First-principles data

* NaHBrCl (space group Cm): r2SCAN+rVV10 electron mass (at 2° from c) 0.26 m_e, electron mass (along b) 0.49 m_e, electron mass (at 2° from the normal to the bc plane) 0.50 m_e
* La<sub>3</sub>Rh<sub>2</sub>B<sub>2</sub>N<sub>3</sub> (space group I4/mmm): r2SCAN interband ε2 (0.5 eV) 4.5, interband ε2 (0.75 eV) 2.8, interband ε2 (1 eV) 2.4, interband ε2 (1.25 eV) 4.0, interband ε2 (1.5 eV) 5.0, interband ε2 (2 eV) 9.0
* CsYIn<sub>2</sub>Br<sub>6</sub> (space group R3): r2SCAN+rVV10 energy above hull 72 meV/atom, cohesive energy 3.46 eV/atom, density 4.07 g/cm³
* TiCu6Be6 (space group Immm): r2SCAN electrons per atom (filled shells, Ti 3d) 2.8, band centre from the Fermi level (filled shells, Ti 3d) -1.83 eV, electrons per atom (filled shells, Cu 3d) 9.6, band centre from the Fermi level (filled shells, Cu 3d) -3.63 eV
* Ba2MgAl2Sb4 (space group C2/m): HSE06 calculated least direct gap 0.63 eV, calculated band gap with spin-orbit coupling 0.27 eV, calculated least direct gap with spin-orbit coupling 0.55 eV
* SrAuCrTe3 (space group P21/m): r2SCAN+rVV10 electrons per atom (filled shells, Au 5d) 9.8, band centre from the Fermi level (filled shells, Au 5d) -4.74 eV, electrons per atom (filled shells, Cr 3d) 4.8, band centre from the Fermi level (filled shells, Cr 3d) -2.80 eV, electrons per atom (filled shells, Te 5s) 1.8, band centre from the Fermi level (filled shells, Te 5s) -11.75 eV
* Ni2SnSb (space group P-6m2): r2SCAN interband ε2 (3 eV) 16, interband ε2 (5 eV) 8.2
* defect chalcopyrite CdAl<sub>2</sub>Te<sub>4</sub> (space group I-4): r2SCAN shifted to the HSE06 gap + SOC refractive index at long wavelengths 2.68, electronic permittivity 7.20, refractive index at 589 nm 2.97, birefringence at long wavelengths 0.010, birefringence at 589 nm 0.010, onset of direct absorption at 1 per μm 2.41 eV
* HfAt<sub>2</sub>O<sub>7</sub> (space group Cmcm): r2SCAN distance to the next valence band 0.00 eV
* Sn<sub>3</sub>(PO<sub>4</sub>)F<sub>3</sub> (space group R3): r2SCAN electron mass (in the ab plane) 1.2 m_e, electron mass (along c) 1.7 m_e
* MgV<sub>2</sub>O<sub>5</sub> (space group Cmcm): r2SCAN+U mean Bader charge (Mg) 1.77 e, mean Bader charge (V) 2.13 e, mean Bader charge (O) -1.20 e
* Co3Ru (space group P-6m2): r2SCAN calculated band gap 0.00 eV
* Y2ZrAl (space group Imm2): r2SCAN interband ε2 (0.5 eV) 49, interband ε2 (0.75 eV) 45, interband ε2 (1 eV) 31, interband ε2 (1.25 eV) 27, interband ε2 (1.5 eV) 23, interband ε2 (2 eV) 21
* GeVO(PO<sub>4</sub>) (space group P-1): r2SCAN+U electron density of states mass 20 m_e, effective density of conduction states at 300 K 2.2e+21 per cm³, distance to the next conduction band of its spin 0.10 eV, hole mass 8.6 m_e, hole density of states mass 8.5 m_e, effective density of valence states at 300 K 6.2e+20 per cm³
* GaBi (space group P4/nmm): r2SCAN+rVV10 calculated band gap 0.00 eV
* AcUN<sub>3</sub> (space group Pm-3m): HSE06 calculated least direct gap 2.11 eV, calculated band gap with spin-orbit coupling 1.38 eV, calculated least direct gap with spin-orbit coupling 1.90 eV
* La<sub>2</sub>NpN<sub>4</sub> (space group Pbam): r2SCAN nearest neighbours (Np–N) 2.02 Å, nearest neighbours (La–N) 2.50 Å
* Ca4Cu3Sb8 (space group P-4m2): r2SCAN+rVV10 interband ε2 (0.5 eV) 68, interband ε2 (0.75 eV) 40, interband ε2 (1 eV) 22, interband ε2 (1.25 eV) 14, interband ε2 (1.5 eV) 7.5, interband ε2 (2 eV) 6.0
* Mg2NiIr3Si4 (space group P-4m2): r2SCAN width of hyperbolic range 0.00 eV, mean interband ε2 from 800 to 2500 nm 45
* Zr<sub>2</sub>PdGe<sub>2</sub> (space group P4/mbm): r2SCAN interband ε2 (0.5 eV) 37, interband ε2 (0.75 eV) 36, interband ε2 (1 eV) 38, interband ε2 (1.25 eV) 31, interband ε2 (1.5 eV) 23, interband ε2 (2 eV) 16
* YSnBi (space group Cmcm): r2SCAN+rVV10 elastic constant (C11) 110 GPa, elastic constant (C12) 37.1 GPa, elastic constant (C13) 61.5 GPa, elastic constant (C22) 81.8 GPa, elastic constant (C23) 37.9 GPa, elastic constant (C33) 115 GPa
* ScMgIn (space group P6<sub>3</sub>/mmc): r2SCAN wavelength (dip in reflectance) 520 nm, reflectance (dip in reflectance) 40 %
* K<sub>3</sub>Na<sub>2</sub>OsO<sub>6</sub> (space group C2/m): r2SCAN cohesive energy with spin-orbit coupling 4.03 eV/atom
* NaLiThS3 (space group P21/m): r2SCAN hole mass (at 2° from [101]) 0.67 m_e, hole mass (along b) 3.7 m_e, hole mass (at 16° from [10−1]) 12 m_e